1. Ru (0001), bare, tris(acetylacetonato)rhodium adsorbed on a full inhibitor layer of aniline (bound by aniline → C6H6N* + ½ H2; 1.9 per nm²), less one molecule per cell,, at a gas pressure of 10 Pa, in a 1.57 nm² simulation cell: transition-state theory on r2SCAN+rVV10 (remark: not checked against measurements; with estimated vibrations) log10 of the equilibrium fractional coverage by the intact molecule, ignoring reactions (250 °C) 0.0
2. Si3N4 (amorphous, 4.3 F and 4.3 NH per nm² of surface), tetrakis(ethylmethylamido)hafnium adsorbed, at a gas pressure of 10 Pa, in a 1.16 nm² simulation cell: transition-state theory on r2SCAN+rVV10 (remark: not checked against measurements; crowded by its periodic images; one patch of a glass that a learned potential made; the slab has a lower form) log10 of the equilibrium fractional coverage by the intact molecule, ignoring reactions (250 °C) -6.5
3. a-HfO2 surface covered with fluorine at 6.7 atoms/nm², HfCl4 adsorbed on a full inhibitor layer of aniline (bound by aniline → aniline*; 3.3 per nm²), less one molecule per cell,, at a gas pressure of 10 Pa, in a 1.19 nm² simulation cell: transition-state theory on r2SCAN+rVV10 (remark: not checked against measurements; it binds more strongly between the inhibitors; one patch of a glass that a learned potential made; the slab has a lower form; with estimated vibrations) log10 of the equilibrium fractional coverage by the intact molecule, ignoring reactions (250 °C) -1.2
4. Cu (111), bare, tricarbonyl(trimethylenemethane)ruthenium adsorbed on a full inhibitor layer of p-toluidine (bound by toluidine → C7H8N* + ½ H2; 4.0 per nm²), at a gas pressure of 10 Pa, in a 1.48 nm² simulation cell: transition-state theory on optB88-vdW//r2SCAN+rVV10 (remark: not checked against measurements; with estimated vibrations) log10 of the equilibrium fractional coverage by the intact molecule, ignoring reactions (250 °C) -9.1
5. amorphous SiO2 surface bearing 4.1 OH groups per nm², (ethylcyclopentadienyl)(pyrrolyl)ruthenium adsorbed on a full inhibitor layer of (dimethylamino)trimethylsilane (bound by SiMe3(NMe2) + H* → SiC3H9* + C2H7N; 2.8 per nm²), at a gas pressure of 10 Pa, in a 1.45 nm² simulation cell: transition-state theory on rev-vdW-DF2//r2SCAN+rVV10 (remark: not checked against measurements; one patch of a glass that a learned potential made; the slab has a lower form; with estimated vibrations) log10 of the equilibrium fractional coverage by the intact molecule, ignoring reactions (250 °C) -9.7
6. amorphous MoO3 with 4.1 OH/nm² (model of the native oxide on Mo), MoCl5 adsorbed on a full inhibitor layer of bis(dimethylamino)dimethylsilane (bound by SiMe2(NMe2)2 + H* → SiC4H12N* + C2H7N; 2.0 per nm²), less one molecule per cell,, at a gas pressure of 10 Pa, in a 1.46 nm² simulation cell: transition-state theory on rev-vdW-DF2//r2SCAN+rVV10 (remark: not checked against measurements; it binds more strongly between the inhibitors; one patch of a glass that a learned potential made; rates may be too high at low temperature; with estimated vibrations) log10 of the equilibrium fractional coverage by the intact molecule, ignoring reactions (400 °C) -4.4
7. pristine TiN(100), tricarbonyl(trimethylenemethane)ruthenium adsorbed on a full inhibitor layer of diethyl disulfide (bound by Et2S2 → 2 C2H5S*; 2.8 per nm²), at a gas pressure of 10 Pa, in a 1.78 nm² simulation cell: transition-state theory on rev-vdW-DF2//r2SCAN+rVV10 (remark: not checked against measurements; its electronic state is in doubt; with estimated vibrations) log10 of the equilibrium fractional coverage by the intact molecule, ignoring reactions (250 °C) -10.6
8. Si0.5Ge0.5(100)-(2×1) with the dangling bond of each dimer atom saturated by one Cl, Si3H8 adsorbed, at a gas pressure of 10 Pa, in a 1.22 nm² simulation cell: transition-state theory on optB88-vdW//r2SCAN+rVV10 (remark: not checked against measurements; one random arrangement of the alloy) log10 of the equilibrium fractional coverage by the intact molecule, ignoring reactions (250 °C) -8.4